| Formula | Space group | Case | Theory | Remark | Result |
|---|---|---|---|---|---|
| OH-terminated α-cristobalite SiO₂(101) bearing 4.9 single Si–OH groups per square nanometer | - | N atom (in C10H24MoN3; bonded to 2 C and Mo) of the adsorbed product of the step O-H* + Mo(NtBu)2(NMe2)2 → O-Mo(NtBu)2(NMe2)* + HNMe2, areal coverage of 0.61 per square nanometer | r2SCAN+rVV10 | the product may have lower forms | d(N–C) 1.45 Å; d(N–Mo) 1.94 Å; height z (z = 0 at the top heavy atom of the adsorbate-free surface) 2.1 Å |
| adsorbate-free Ru (0001) facet | - | N atom (bonded to 3 C, and to Ru of the surface) of intact adsorbed NEt3, areal coverage of 0.99 per square nanometer | r2SCAN+rVV10 | - | d(N–C) 1.49 Å; N–Ru(surf) bond length 2.38 Å; height z (z = 0 at the top heavy atom of the adsorbate-free surface) 2.5 Å |
| clean CoSi₂(111) surface with Si–Co–Si trilayer termination | - | N atom (bonded to 2 C and Hf) of intact adsorbed Hf(NMe2)4, areal coverage of 0.91 per square nanometer | r2SCAN+rVV10 | - | d(N–C) 1.45 Å; d(N–Hf) 2.08 Å; height z (z = 0 at the top heavy atom of the adsorbate-free surface) 3.9 Å |
| clean amorphous InGaZnO₄ surface | - | N atom (bonded to 2 C and Ta, and to Ga of the surface) of intact adsorbed Ta(NMe2)5, areal coverage of 0.86 per square nanometer | r2SCAN+rVV10 | one small patch, and a learned potential made the glass; partly dissociated, with a bond stretched by over 18%; at best metastable, as a reacted form is lower; a bond of the surface opens | d(N–C) 1.49 Å; d(N–Ta) 2.48 Å; N–Ga(surf) bond length 1.91 Å; height z (z = 0 at the top heavy atom of the adsorbate-free surface) -0.2 Å |
| amorphous Si₃N₄ (NH₂: 4.3 nm⁻², NH: 4.3 nm⁻²) | - | N atom (bonded to 2 C and Hf; one of 3 alike) of intact adsorbed Hf(NMe2)4, areal coverage of 0.86 per square nanometer | r2SCAN+rVV10 | one small patch, and a learned potential made the glass; the surface is metastable, as it has a lower form; a bond of the surface opens | d(N–C) 1.45 Å; d(N–Hf) 2.04 Å; height z (z = 0 at the top heavy atom of the adsorbate-free surface) 1.9 Å |
| pristine p(2×2)-reconstructed Si(100) with buckled dimers | - | N atom (bonded to 2 C, and to Si of the surface) of intact adsorbed pyridine, areal coverage of 0.85 per square nanometer | r2SCAN+rVV10 | - | d(N–C) 1.35 Å; N–Si(surf) bond length 1.89 Å; height z (z = 0 at the top heavy atom of the adsorbate-free surface) 1.3 Å |
| bare (0001) surface of α-Al₂O₃ | - | N atom (bonded to 2 C, and to Al of the surface) of intact adsorbed pyridine, areal coverage of 0.73 per square nanometer | r2SCAN+rVV10 | - | d(N–C) 1.34 Å; N–Al(surf) bond length 1.95 Å; height z (z = 0 at the top heavy atom of the adsorbate-free surface) 2.2 Å |
| adsorbate-free Ir (111) facet | - | N atom (in C2H6N; bonded to 2 C, and to 2 Ir of the surface) of the adsorbed product of the step SiMe3* → SiMe2* + Me* (earlier: SiMe3(NMe2) dissociates at its bond to NMe2), areal coverage of 0.98 per square nanometer | r2SCAN+rVV10 | the product may have lower forms | d(N–C) 1.47 Å; shortest adsorbate–surface N–Ir distance 2.11 Å; distance from N to the farthest surface Ir atom bonded to it 2.15 Å; height z (z = 0 at the top heavy atom of the adsorbate-free surface) 1.8 Å |
| hydroxylated m-HfO₂(1̄11) slab with 2.3 singly coordinated and 2.3 bridge-bonded OH groups per nm² of surface | - | N atom (in C6H17HfN2; bonded to 2 C and Hf, and to Hf of the surface) of the adsorbed product of the step O-Hf(NEtMe)3* → O-HfH(NEtMe)2* + MeN=CHMe (earlier: Hf(NEtMe)4 binds at O-H and loses NEtMe as HNEtMe), areal coverage of 0.76 per square nanometer | r2SCAN+rVV10 | the product may have lower forms | d(N–C) 1.48 Å; d(N–Hf) 2.17 Å; N–Hf(surf) bond length 2.39 Å; height z (z = 0 at the top heavy atom of the adsorbate-free surface) 0.6 Å |
| bare m-ZrO₂(1̄11) surface | - | N atom (in C2H6N; bonded to 2 C, and to Zr of the surface) of the adsorbed product of the step Hf(NMe2)4 → Hf(NMe2)3* + NMe2*, areal coverage of 0.75 per square nanometer | r2SCAN+rVV10 | the product may have lower forms | d(N–C) 1.45 Å; N–Zr(surf) bond length 2.09 Å; height z (z = 0 at the top heavy atom of the adsorbate-free surface) 1.3 Å |
| Mo(110) surface with a 1/2 ML (2×1) oxygen overlayer in threefold sites | - | N atom (in C9H17N2Zr; bonded to 2 C and Zr, and to Mo of the surface) of reacted ZrCp(NMe2)3 (split into C9H17N2Zr (on Mo and O) and C2H6N (on Mo)), areal coverage of 0.89 per square nanometer | r2SCAN+rVV10 | other products may be lower | d(N–C) 1.48 Å; d(N–Zr) 2.23 Å; N–Mo(surf) bond length 2.45 Å; height z (z = 0 at the top heavy atom of the adsorbate-free surface) 1.5 Å |
| Ge(100)-(2×1), with one H on each dimer atom | - | N atom (in C2H6N; bonded to 2 C, and to Ge of the surface) of the adsorbed product of the step Ge-H* + SiMe3(NMe2) → Ge-NMe2* + SiHMe3, coverage 0.78 per nm² | r2SCAN+rVV10 | the product may have lower forms | d(N–C) 1.45 Å; N–Ge(surf) bond length 1.86 Å; height z (z = 0 at the top heavy atom of the adsorbate-free surface) 1.8 Å |
| clean wz-ZnO(101̄0) surface | - | N atom (in C6H18HfN3; bonded to 2 C and Hf, and to Zn of the surface; one of 2 alike) of the adsorbed product of the step Hf(NMe2)4 → Hf(NMe2)3* + NMe2*, areal coverage of 0.75 per square nanometer | r2SCAN+rVV10 | the product may have lower forms | d(N–C) 1.47 Å; d(N–Hf) 2.23 Å; N–Zn(surf) bond length 2.03 Å; height z (z = 0 at the top heavy atom of the adsorbate-free surface) 2.0 Å |
| 4H-SiC | P63mc | interstitial N, 4H polytype, charge +1, C1 but nearly Cs symmetry | PBEsol at r2SCAN's lattice | - | bond length r(N–C) in the defect centre 1.325 Å |
| bare TiN(100) | - | N atom (bonded to C and N, and to Ti of the surface) of intact adsorbed 1,2,4-triazole, coverage 0.86 per nm² | r2SCAN+rVV10 | - | d(N–C) 1.33 Å; nitrogen–nitrogen bond length 1.35 Å; N–Ti(surf) bond length 2.24 Å; height z (z = 0 at the top heavy atom of the adsorbate-free surface) 2.2 Å |